DFT results

- C<sub>9</sub>H<sub>11</sub>ClN<sub>2</sub>O (space group P-1, #2), at p = 0.5 GPa: r²SCAN+D3(BJ) (remark: doubtful) electron band mass 5.08 mₑ